Calculated properties

| Formula | Case | Functional | Remark | Result |
|---|---|---|---|---|
| amorphous SiO2 surface bearing 4.1 Si-CH3 groups per square nanometer | etch step (*O)3Si(CH3) + HF(g) → (*O)3SiF + CH4(g) (HF replacing CH3), at the Si that starts bonded to O at 1.61, O at 1.64, O at 1.66 and C at 1.84 Å, whose 1.84 Å bond breaks, 1.45 nm² cell | r2SCAN+rVV10 | one patch of a glass that a learned potential made; one site of one small amorphous model; charges from the smooth valence density | Bader charge of the reacting Si atom at the transition state 3.17 e; Bader charge of the reacting C atom at the transition state -0.67 e; Bader charge of the reacting F atom at the transition state -0.79 e; Bader charge of the reacting H atom at the transition state 0.53 e |
| bare (0001) surface of β-Si3N4 | etch step CH2F2(g) → CH2F (on 1 N) + F (on 1 Si) (CH2F2 breaking its C-F bond), 1.50 nm² cell | r2SCAN+rVV10 | the surface is metastable, as it has a lower form; charges from the smooth valence density | Bader charge of the reacting Si atom at the transition state 3.11 e; Bader charge of the reacting N atom at the transition state -2.13 e; Bader charge of the reacting C atom at the transition state 0.65 e; Bader charge of the reacting F atom at the transition state -0.84 e |